{"compound": "orthorhombic AgIn2Sr", "space_group": "No. 63", "system": "neutral In-on-Sr antisite, 32-atom cell", "method": "hybrid DFT (HSE06)", "density of states within about 0.4 eV of the Fermi level [states/eV per atom]": 0.331}
{"compound": "trigonal Hf2SeTe5Zr", "space_group": "No. 156", "system": "Ta at the Hf position (next to 6 Te), 1 in 8", "method": "r2SCAN+D3(BJ)", "density of states within about 0.4 eV of the Fermi level [states/eV per atom]": 0.254}
{"compound": "rhombohedral AlCr3FeMgO8", "space_group": "No. 160", "system": "F at the O position (next to 3 Cr and 1 Fe), 1 in 16", "method": "DFT (r2SCAN)", "remark": "not the ground state; doubtful: the run may have ended in a false, metastable or unconverged electronic or spin state", "density of states within about 0.4 eV of the Fermi level [states/eV per atom]": 0.248, "spin polarisation near the Fermi level [%]": -63.26, "largest spin moment on one atom [μB]": 3.211}
{"compound": "C14 TaCo2", "space_group": "P63/mmc", "system": "As substituting for Co (site 2 of 2), 1 in 24", "method": "hybrid DFT (HSE06)", "density of states within about 0.4 eV of the Fermi level [states/eV per atom]": 0.439, "spin polarisation near the Fermi level [%]": 18.30, "net spin moment of the cell [μB]": 49.97, "largest spin moment on one atom [μB]": 2.203}